compound	space group	theory	distance to the next valence band [eV]
monoclinic Tl2PtBr4Cl2	C2/m	r2SCAN+rVV10	0.00
Cs2Ca(CO3)2	R-3m	r²SCAN	0.17
Na3BiO3	I-43m	r²SCAN	0.00
triclinic RbKGeSe3	P-1	r2SCAN+rVV10	0.00